According to r2SCAN+U, a neutral O monovacancy ($\mathrm{V_{O}}$) in HfLa$_{2}$NiO$_{6}$ [P2$_{1}$/c] has a change in total supercell magnetisation on introducing a vacancy of 0.00 μ_B.

At the r2SCAN+rVV10 level, a neutral O vacancy in SrBiSbO6 [P312] shows a change in total supercell magnetisation on introducing a vacancy of 0.00 μ_B.